Simulation summary

formula & symmetry & case & functional & remark & result & experimental value \\
\hline
IrPtSi2 (100) & Pmn2_1, no. 31 & 7.1 Å thick film & WC & - & work function 4.95 eV & - \\
ordered PbS0.2Se0.4Te0.4 (11-20) & R3m, no. 160 & 6.6 Å thick film & PBE0 & - & IP 5.10 eV & - \\
sphalerite zinc selenide (110) & - & 8.1 Å thick film & PBEsol & - & specific surface energy 0.41 J m⁻² & surface energy 0.6 J/m² ((110) face, fracture energy, fracture experiments) \\
ordered K0.5Na1.5Ga3 & I4mm, no. 107 & - & PET-MAD-S 1.6 (machine-learned potential) & - & Debye temperature from elastic constants 233.1 K & - \\
SnGeSe2 & Pmc21 & sheet, 1 layer & rev-vdW-DF2 & - & effective mass of electrons 0.36 m_e & - \\
HfTeO5 & Pnma, no. 62 & - & SevenNet-l3i5 (machine-learned potential) & - & largest normal-mode wavenumber at the simulation cell's Brillouin-zone center 954.5 cm^-1 & - \\
nantokite (copper(I) chloride) & - & (110) surface, 16.8 Å thick film & PBE+D3 & doubtful: it includes the strain energy of another functional's geometry & specific surface energy 0.17 J m⁻² & - \\
Ta2PdSe6 & - & point defect Cl_Se (site 3 of 3) in a sheet, 8.33% Cl doping & optB88-vdW & - & work function 4.89 eV & - \\
Na2CdSiO4 & Pmm2, no. 25 & - & PBEsol & - & calculated band-gap energy 0.65 eV & - \\
Na3SbO4 (sodium orthoantimonate) & P-43n, no. 218 & point defect Ge_Sb, site fraction 1/4 & PET-OMat-S (machine-learned potential) & - & energy of substitution 0.61 eV & - \\
HfWO4 & Cmmm & V substituting for W, 1 in 4 & PBEsol & - & lattice constant a 6.707 Å; lattice constant b 6.829 Å; unit-cell edge length c 3.057 Å; average bond length at the dopant site (6 nearest neighbors) 2.012 Å; change in average atomic volume -1.347 % & - \\
CuBiOTe (100) & P4/nmm, no. 129 & 6.0 Å thick film & PBEsol & - & mean nearest-neighbour distance 2.355 Å; height difference between the highest and lowest nuclei in the film 4.459 Å; minimum interatomic distance 2.155 Å & - \\